DFT results

r2SCAN+rVV10 run on CdNa2OF2 [P4/nmm] finished: formation energy per atom = -2.4 eV/atom
r2SCAN+U run on Co2BaGeO6 [P2_1] finished: calculated minimum vertical gap between the valence and conduction bands = 1.70 eV
r2SCAN+rVV10 run on NiZn3S5 [Pmn2_1] finished: calculated minimum vertical gap between the valence and conduction bands = 0.48 eV
r²SCAN run on VLaO4 [P6_222] finished: formation energy per atom = -3.2 eV/atom
HSE06 run on Sn2Cs4Ge7 [Fmm2] finished: formation energy per atom = -0.2 eV/atom
r²SCAN run on Be4Ge5Sb6Te [F-43m] finished: bulk modulus = 59 GPa
r²SCAN run on In2FeTe4 [Cm] finished: E_hull (compound itself excluded from the hull) = 52 meV per atom, E_coh per atom = 2.96 eV/atom
r2SCAN+rVV10 run on ErOHSe [P2_1/c] finished: V/N = 15 A^3/atom